Simulation summary

* hafnium oxide (HfO2) [Pca2_1], Sr-Sr pair (SrHf–SrHf), charge 0, spin 1, about C1 symmetry, nucleus: O with 2 Hf at 2.02 to 2.07 Å, 1 O at 2.23 Å and 1 Sr at 2.57 Å, 3.14 Å from the atom with the most spin: hybrid DFT (HSE06) (remark: the electron may be partly the host's own) ¹⁷O Fermi contact term -25.9 MHz, axial component of the ¹⁷O hyperfine tensor, (A∥ − A_iso)/2 -40.8 MHz, ¹⁷O quadrupole coupling constant -8.70 MHz, ηQ 0.43, Voronoi atomic spin population ρ 0.512 electrons, PAW-sphere s spin population of the atom 0.010 electrons